Calculated properties

near-interfacial V_O defect containing 2 added F atoms, a-Al2O3 on a-InGaZnO4, z = 0.7 Å into amorphous InGaZnO4, with z = 0 at interface 2
functional: r2SCAN
remark: one site in one model; a lower structure may be missing; not checked against measurements
binding energy of 2 F atoms relative to separate interstitials 6.3 Å into amorphous InGaZnO4 (positive if bound), Fermi level at the amorphous InGaZnO4 valence-band edge: 1.81 eV
F binding energy, positive when bound, referenced to 2 separate F_i 6.3 Å into a-InGaZnO4, EF at mid-gap of a-InGaZnO4: 2.54 eV